First-principles data

We ran ωB97M-V with measured sublimation enthalpies on the reaction MoH2(EtCp)2(g) + 4 CH3CH2OH(g) → Mo(s) + 4 CH3CHO(g) + 7 C2H4(g) (remark: this method missed its lab check) and found that its ΔH$_r$ at 298 K is 4.89 eV.
We ran DD-RSH-CAM on interstitial Al in 2H-MoS2 [P63/mmc] (remark: a lower state may be missing; this method missed its lab check) and found that its (+1/+2) CTL above the VBM is 0.39 eV and its (+1/+2) CTL below the CBM is 1.07 eV.
When the Vac$_\text{Si}$–O$_\text{i}$ complex in diamond cubic silicon (q = -1, S = 1/2, approximately C_2v symmetry) is calculated with PBEsol on HSE06 geometries, the net spin magnetization summed over all O sites is 0.02 electrons and the net spin magnetization summed over all Si sites is 0.98 electrons.
We ran DFT-r2SCAN on tetragonal P42/nmc Hf$_{0.5}$Zr$_{0.5}$O$_2$ with Ga and Nb substituting 12.5% and 12.5% of the cations, respectively (0 GPa, Hf$_{12}$Zr$_{12}$Ga$_4$Nb$_4$O$_{64}$ quasirandom supercell, single configuration) (remark: the same calculation in r2SCAN+rVV10 missed its lab check; the tetragonal cell is distorted, and is tetragonal only on average) and found that its one third of the trace of the static dielectric tensor at fixed strain is 41.7, its smallest eigenvalue of the static ε$_r$ tensor at zero strain change is 18.5, its intermediate principal clamped static permittivity ε^S is 47.6 and its largest principal static ε$_r$ at constant strain is 59.1.